Simulation summary

Within rev-vdW-DF2, the transition state for diffusion of O into the Si/Ti-terminated C54-TiSi2(131) surface (axes a < b < c, the most weakly bound atom of an adsorbed layer of 5.4 O atoms/nm² (4 per cell), with the others left on the surface, between its most stable site on the surface and that up to 2.15 Å deep) (remark: the saddle leads to a state with another adatom moved) is found to have a greatest distance moved by a host atom under the combined influence of the cell's O atoms of 0.97 Å and a substrate distortion energy E_dist per cell from all oxygen atoms combined of 1.97 eV.

Within rev-vdW-DF2, H(ads) on the Cu (100) facet (9 H* per cell, areal density 15.4 nm⁻², weakest-binding H at its minimum-energy site, other H* staying adsorbed) is found to have a greatest distance moved by a host atom under the combined influence of the cell's H atoms of 0.21 Å and a substrate distortion energy E_dist per cell from all hydrogen atoms combined of 0.55 eV.

O(ads) on the W (110) facet (3 O* per cell, areal density 5.3 nm⁻², weakest-binding O at its minimum-energy site, other O* staying adsorbed) was studied in rev-vdW-DF2, where its greatest distance moved by a host atom under the combined influence of the cell's O atoms equals 0.14 Å and its substrate distortion energy E_dist per cell from all oxygen atoms combined equals 0.34 eV.

the TS geometry for migration of atomic sulfur into Mo(111) (θ = 1.9 S atoms nm⁻², between the preferred surface site and the preferred subsurface site 2.15–4.3 Å deep) was studied in rev-vdW-DF2 (remark: the saddle leads to a state with a displaced host atom), where its largest host-lattice atomic displacement u_max equals 0.78 Å and its host deformation energy equals 4.41 eV.

subsurface O_i in Ru(10-11) (O coverage 10.6 atoms/nm² (7 per cell), most weakly bound atom at its most stable subsurface site within 2.15 Å of the surface, the rest staying adsorbed) was studied in rev-vdW-DF2 (remark: a host atom moved far off its site), where its greatest distance moved by a host atom under the combined influence of the cell's O atoms equals 1.43 Å and its substrate distortion energy E_dist per cell from all oxygen atoms combined equals 3.63 eV.